Calculated properties

| crystal | case | method | remark | result |
|---|---|---|---|---|
| amorphous HfO2 with 6.7 OH per nm² | reaction O-H* + Hf(OtBu)4 → O-Hf(OtBu)3* + tBuOH (Hf(OtBu)4 = tetrakis(tert-butoxo)hafnium) at a full inhibitor layer of (dimethylamino)trimethylsilane (bound by SiMe3(NMe2) + H* → SiC3H9* + C2H7N; 2.5 per nm²), 1.19 nm² cell, gas at 10 Pa | transition-state theory on ωB97M-V//r2SCAN+rVV10 | not checked against measurements; a surface atom is drawn up, over an unknown barrier; an unconfirmed saddle; one patch of a glass that a learned potential made; the top may be a constrained point on the way into the layer; with estimated vibrations | lg(k$_{rev}$/s⁻¹), T = 250 °C 10.0; log10 of the reactive uptake coefficient at 250 °C -13.7 |
| clean Cu(111) surface | reaction Ru(tmm)(CO)3 → Ru(tmm)(CO)2* + CO* (Ru(tmm)(CO)3 = tricarbonyl(trimethylenemethane)ruthenium) at a full inhibitor layer of pivalic acid (bound by tBuCOOH → C5H9O2* + ½ H2; 3.4 per nm²), less one molecule per cell,, 1.48 nm² slab cell, gas phase at 10 Pa | transition-state theory on rev-vdW-DF2//r2SCAN+rVV10 | not checked against measurements; an unconfirmed saddle; the inhibitors move aside, over an unknown barrier; with estimated vibrations | lg(k$_{rev}$/s⁻¹), T = 250 °C 5.8; log10 of the forward turnover frequency in s⁻¹ at 250 °C, neglecting the reverse reaction -2.2 |
| bare TiN(100) slab | Mo(CO)6 adsorbed on a full inhibitor layer of butanoic acid (bound by nPrCOOH → C4H7O2* + ½ H2; 5.6 per nm²), 1.78 nm² slab cell, gas phase at 10 Pa | transition-state theory on rev-vdW-DF2//r2SCAN+rVV10 | not checked against measurements; with estimated vibrations | log10 θ$_{eq}$ of the intact molecule at 250 °C, neglecting reactions -9.8 |
| non-crystalline SiO$_2$ with 4.1 surface OH groups per square nanometer | reaction O-H* + Ta(NtBu)(NMe2)3 → O-Ta(NHtBu)(NMe2)3* (Ta(NtBu)(NMe2)3 = (tert-butylimido)tris(dimethylamido)tantalum) at a full inhibitor layer of (dimethylamino)trimethylsilane (bound by SiMe3(NMe2) + H* → SiC3H9* + C2H7N; 2.8 per nm²), 1.45 nm² slab cell, gas phase at 10 Pa | transition-state theory on r2SCAN+rVV10 | not checked against measurements; one patch of a glass that a learned potential made; the product can fall back, so it assumes a further step that takes 1 s; the slab has a lower form; with estimated vibrations | log10 of the net rate per site in s⁻¹ at 150 °C, ignoring competing reactions -31.0; log10 of the net rate per site in s⁻¹ at 250 °C, ignoring competing reactions -28.4; log10 of the net rate per site in s⁻¹ at 350 °C, ignoring competing reactions -26.6 |
| clean Ru(10$\bar{1}$0) surface | reaction Hf(NMe2)4 → C8H23HfN4* + H* (by C-H scission; Hf(NMe2)4 = tetrakis(dimethylamido)hafnium) at a full inhibitor layer of aniline (bound by aniline → C6H6N* + ½ H2; 3.3 per nm²), less one molecule per cell,, 0.92 nm² slab cell, gas phase at 10 Pa | transition-state theory on r2SCAN+rVV10 | not checked against measurements; assumes that the H is carried off; crowded by its periodic images; r2SCAN+rVV10's magnetism here may be an artefact; with estimated vibrations | log10 of the net rate per site in s⁻¹ at 150 °C, ignoring competing reactions 2.7; log10 of the net rate per site in s⁻¹ at 250 °C, ignoring competing reactions 1.0; log10 of the net rate per site in s⁻¹ at 350 °C, ignoring competing reactions -0.2 |
| β-Si$_3$N$_4$(0001) with Cl and NH coverages of 6.0 and 6.0 nm⁻² | reaction N-H* + RuO4 → N-RuO3(OH)*, supercell area of 1.50 nm² | r2SCAN+rVV10 | this method missed its lab check on barriers | activation barrier from the adsorbed state 3.02 eV; transition-state energy relative to the separated reactants 2.74 eV |
| amorphous Ta$_2$O$_5$ at 4.7 OH·nm⁻² bearing the O-Mo(PhEt)(PhEt·H)* species left when Mo(PhEt)2 reacts with O-H* and the H goes onto one ethylbenzene ring | reaction Mo(PhEt)(PhEt·H)* + H2 → MoH(PhEt)(PhEt·H)* + H* (with that H on an atom that held the fragment), supercell area of 1.27 nm² | rev-vdW-DF2//r2SCAN+rVV10 | not checked against measurements; one patch of a glass that a learned potential made; the precursor's own reaction is doubtful; the reference surface isn't in its lowest form; the slab has a lower form; the surface rearranged as it relaxed | reaction energy to the adsorbed products, relative to the separated reactants 1.02 eV |
| clean W(110) surface | tricarbonyl(cycloheptatriene)molybdenum adsorbed on a full inhibitor layer of (dimethylamino)trimethylsilane (bound by SiMe3(NMe2) → SiC5H14N* + ½ H2; 2.0 per nm²), less one molecule per cell,, supercell area of 1.48 nm² | r2SCAN+rVV10 | the adsorbed molecule has taken so much charge that it has all but reacted | minimum interatomic distance between Mo of the adsorbed molecule and W of the substrate surface 2.73 angstrom |
| hydroxylated m-ZrO$_2$($\bar{1}$11) with 4.5 × 10¹⁴ bridging OH/cm² | reaction [C4H10O3P]H* + Hf(NMe2)4 → [C4H10O3P]Hf(NMe2)3* + HNMe2 (Hf(NMe2)4 = tetrakis(dimethylamido)hafnium) at a full inhibitor layer of butylphosphonic acid (bound by BuPO3H2 + OH* → PC4H10O3* + H2O; 4.5 per nm²), less one molecule per cell,, supercell area of 1.33 nm² | r2SCAN+rVV10 | not checked against measurements; the reference layer relaxed to a lower form; the top may be a constrained point on the way into the layer | activation barrier from the adsorbed state 0.10 eV |
| clean, unfunctionalized surface of amorphous Al$_2$O$_3$ | tricarbonyl(trimethylenemethane)ruthenium adsorbed on a full inhibitor layer of (dimethylamino)trimethylsilane (bound by SiMe3(NMe2) → SiC4H12N* + CH3*; 0.9 per nm²), 1.11 nm² slab cell, gas phase at 10 Pa | transition-state theory on ωB97M-V//r2SCAN+rVV10 | not checked against measurements; one patch of a glass that a learned potential made; with estimated vibrations | log10 θ$_{eq}$ of the intact molecule at 250 °C, neglecting reactions -5.2 |
| clean c-TaN(100), distorted | reaction Hf(OiPr)4 → C12H27HfO4* + H* (by C-H scission, on the surface's metal atoms; Hf(OiPr)4 = tetraisopropoxohafnium), supercell area of 1.54 nm² | r2SCAN+rVV10 | this method missed its lab check on barriers; a structure isn't fully relaxed; the ideal slab's distortion is peculiar to this cell | activation barrier from the adsorbed state 1.31 eV; transition-state energy relative to the separated reactants -3.60 eV |
| hydroxylated h-La$_2$O$_3$(0001) with 10.0 OH nm⁻² | reaction MoCl5 → MoCl4* + Cl*, supercell area of 1.20 nm² | ωB97M-V//r2SCAN+rVV10 | r2SCAN+rVV10 missed its lab check on barriers; a higher saddle may lie on the way; a lower path may exist; includes a rearrangement of the surface; other bonds change too; the slab has a lower form; the surface has many forms, and lower ones may exist | activation barrier from the adsorbed state 0.28 eV |
| clean Pt(111) surface | reaction [C5H4N]* + MoCl5 → Cl* + [C5H4N]MoCl4* at a full inhibitor layer of pyridine (bound by pyridine → C5H4N* + ½ H2; 4.2 per nm²), 1.67 nm² slab cell, gas phase at 10 Pa | transition-state theory on optB88-vdW//r2SCAN+rVV10 | not checked against measurements; each molecule is taken to wait as the bound ion; from a constrained structure, not a true saddle; the adsorbed precursor is ionized, so this holds only at about one per cell; with estimated vibrations | log10[k(400 °C)/s⁻¹] for the adsorbed precursor state reacting -1.3 |
| amorphous WO$_3$ with 4.1 OH/nm² (native-oxide model for W) after O-H* + MoOCl$_4$ → O-MoOCl$_3$* + HCl | H2 adsorbed, 1.46 nm² slab cell, gas phase at 10 Pa | transition-state theory on ωB97M-V//r2SCAN+rVV10 | not checked against measurements; one patch of a glass that a learned potential made; the precursor's own reaction is doubtful; the reference surface relaxed to a lower form | log10 θ$_{eq}$ of the intact molecule at 250 °C, neglecting reactions -7.4 |
| non-crystalline InGaZnO$_4$ with 6.9 surface OH groups per square nanometer | reaction O-H* + Ru(PhEt)(Et-chd) → O-Ru(Et-chd)(PhEt·H)* (Ru(PhEt)(Et-chd) = (1-ethyl-1,4-cyclohexadiene)(ethylbenzene)ruthenium), supercell area of 1.16 nm² | HSE06-D3(BJ)//r2SCAN+rVV10 | not checked against measurements; one patch of a glass that a learned potential made; the slab has a lower form | reaction energy to the adsorbed products, relative to the separated reactants -0.47 eV |
| Mo(110) with a (2×1) array of threefold-coordinated O adatoms at a coverage of 0.5 ML | tetrakis(dimethylamido)hafnium adsorbed on a full inhibitor layer of (dimethylamino)trimethylsilane (bound by SiMe3(NMe2) → SiC3H9* + C2H6N*; 1.1 per nm²), 1.82 nm² slab cell, gas phase at 10 Pa | transition-state theory on rev-vdW-DF2//r2SCAN+rVV10 | not checked against measurements; it binds more strongly between the inhibitors; rates may be too high at low temperature; with estimated vibrations | log10 θ$_{eq}$ of the intact molecule at 250 °C, neglecting reactions -9.0 |
| native oxide of Co metal (wurtzite CoO(0001) model, 5.7 bridging OH groups per nm²) | reaction O-H* + HfCp(NMe2)3 → O-Hf(NMe2)3* + CpH (HfCp(NMe2)3 = (cyclopentadienyl)tris(dimethylamido)hafnium), supercell area of 1.40 nm² | r2SCAN+rVV10 | - | H–C separation at the saddle point for the bond that forms 1.32 angstrom; Hf–O separation at the saddle point for the bond that forms 2.03 angstrom; d$_{TS}$(O–H) of the bond cleaved in the reaction 1.38 angstrom; minimum possible magnitude of the transition state's imaginary frequency 1019 1/cm |